Computed values

1. a-SiO2 (1.4 free OH nm⁻²), etch step (*O)SiF3 + HF(g) → *OH + SiF4(g) (HF breaking the last Si-O back bond, with a neighbouring group of the surface as the proton's relay; once the site has reacted with 2 HF), at the silicon atom originally bound to fluorine at 1.56, 1.57 and 1.58 Å and to oxygen at 1.59 Å, with the 1.59 Å bond being cleaved, 1.45 nm² slab model: transition-state theory on rev-vdW-DF2//r2SCAN+rVV10 (remark: r2SCAN+rVV10 missed its lab check on barriers; a lower path may exist; one patch of a glass that a learned potential made; one site of one small amorphous model; the surface is metastable, as it has a lower form) log10 of the reaction rate per free site in s⁻¹ from the gas phase at 1 Torr and 25 °C -20.9, log10 of the reaction rate per free site in s⁻¹ from the gas phase at 1 Torr and 250 °C -11.0, log10 of the reaction rate per free site in s⁻¹ from the gas phase at 1 Torr and 600 °C -5.7, log10 of the elementary-step rate constant in s⁻¹ from the adsorbed state at T = 25 °C -17.5, log10 of the elementary-step rate constant in s⁻¹ from the adsorbed state at T = 250 °C -4.9, log10 of the elementary-step rate constant in s⁻¹ from the adsorbed state at T = 600 °C 1.9
2. silicon (100) surface in the 2×1 reconstruction with one chlorine atom at each end of every dimer, etch step (*Si)2(*SiCl)Si• + SF6(g) → (*Si)2(*SiCl)SiF + SF5(g) (the dangling bond taking F from SF6), computational cell spanning 1.18 nm² in the surface plane: transition-state theory on HSE06-D3(BJ)//r2SCAN+rVV10 (remark: this method missed its lab check on barriers; semilocal DFT tends to lower or remove radicals' barriers) log10 of the reaction rate per free site in s⁻¹ from the gas phase at 1 Torr and 25 °C -3.4, log10 of the reaction rate per free site in s⁻¹ from the gas phase at 1 Torr and 250 °C -0.4, log10 of the reaction rate per free site in s⁻¹ from the gas phase at 1 Torr and 600 °C 1.5, log10 of the elementary-step rate constant in s⁻¹ from the adsorbed state at T = 25 °C 3.6, log10 of the elementary-step rate constant in s⁻¹ from the adsorbed state at T = 250 °C 7.8, log10 of the elementary-step rate constant in s⁻¹ from the adsorbed state at T = 600 °C 10.1
3. H-covered Si0.5Ge0.5(001) 2×1 surface, epitaxially strained by −2.0% to match Si, reaction SiH4(g) + H* → SiH3* + H2(g) (exchange with a surface group; the molecule's Si atom gives one of its own H atoms to the leaving group, and takes the surface's) at a surface Si atom, cell cross-section 2.36 nm² parallel to the surface: transition-state theory on r2SCAN+rVV10 (remark: not checked against measurements; one random arrangement of the alloy) log10 of the reaction rate per free site in s⁻¹ from the gas at 1 Torr and 400 °C -11.0, log10 of the reaction rate per free site in s⁻¹ from the gas at 1 Torr and 600 °C -7.1, log10 of the reaction rate per free site in s⁻¹ from the gas at 1 Torr and 800 °C -4.6, log10 of the reaction rate per free site in s⁻¹ from the gas at 1 Torr and 1000 °C -2.9